Computed values

bixbyite In2O3 (Ia-3), Ga on In's site next to Ga on In's site, charge +1, spin 1/2, on the In site with 6 O at a mean 2.18 Å and the In site with 6 O at a mean 2.19 Å, about C1 symmetry, nucleus: In with 6 O at 2.13 to 2.21 Å, 2.19 Å from the atom with the most spin by HSE06 (remark: the isotropic part lacks core polarization) → isotropic part of the ¹¹⁵In hyperfine interaction -114 MHz, axial hyperfine parameter b for indium-115 (with A∥ = a + 2b) -3.12 MHz